Simulation summary

We ran r2SCAN ΔSCF on r2SCAN+rVV10 geometries on a Cr atom (bonded to 6 C) of intact adsorbed Cr(CO)6 on adsorbate-free Mo (110) facet (adsorbate coverage of 0.89 per nm²) (remark: not checked against measurements; less sure for a transition metal in a compound) and found that its shift in Cr 2p3/2 core ionisation energy (binding energy plus adsorbate-free surface work function) relative to chromium attached to 6 C in Cr(CO)$_6$ gas is -2.71 eV, its Cr 2p3/2 binding-energy shift excluding final-state relaxation, with the pre-adsorption surface work function added (reference: Cr bonded to 6 C in gas-phase Cr(CO)$_6$) is -0.01 eV and its final-state (FS) term of the Cr 2p3/2 CLS (ref. Cr bound to 6 C in Cr(CO)$_6$ gas, adsorbate-free surface WF added) is -2.70 eV.